Compound  Symmetry  Functional  Result
KTl2VSe4  I-42m  r²SCAN+rVV10  shortest V–Se distance 2.28 Å; shortest Tl–Se distance 3.11 Å; shortest K–Se distance 3.28 Å
triclinic V4O5F7  P1, triclinic  r²SCAN+U  shortest V–O distance 1.61 Å; shortest V–F distance 1.89 Å
trigonal LiZnCrF6  P-31c, trigonal  r²SCAN+U  shortest Cr–F distance 1.91 Å; shortest Li–F distance 1.99 Å; shortest Zn–F distance 2.05 Å
tetragonal Au2PtAl  P4mm, tetragonal  r²SCAN  shortest Pt–Al distance 2.55 Å; shortest Au–Al distance 2.72 Å; shortest Au–Pt distance 2.94 Å
NaNbO3  Pnma  r²SCAN  shortest Nb–O distance 1.98 Å; shortest Na–O distance 2.38 Å
orthorhombic Sr2Ga3Sn  Fmmm, orthorhombic  r²SCAN  nearest-neighbour Ga–Ga distance 2.44 Å; shortest Ga–Sn distance 2.66 Å; shortest Sr–Ga distance 3.47 Å; shortest Sr–Sn distance 3.49 Å
cubic Y3ZrO  Pm-3m, cubic  r²SCAN  shortest Y–O distance 2.44 Å; shortest Y–Zr distance 3.46 Å
TlAgPbF6  P42nm  r²SCAN  shortest Tl–F distance 2.18 Å; shortest Ag–F distance 2.37 Å; shortest Pb–F distance 2.40 Å
tetragonal SmIr2Si2  P4/nmm, tetragonal  r²SCAN  shortest Ir–Si distance 2.39 Å; shortest Sm–Ir distance 3.15 Å
tetragonal UP2Se6  P42/m, tetragonal  r²SCAN+rVV10  shortest P–Se distance 2.18 Å; shortest U–Se distance 2.87 Å
cubic ZrFeCoSn  F-43m, cubic  r²SCAN  shortest Fe–Sn distance 2.73 Å; shortest Zr–Co distance 2.73 Å
T′-samarium cuprate  -  r²SCAN+U  shortest Cu–O distance 1.96 Å; shortest Sm–O distance 2.30 Å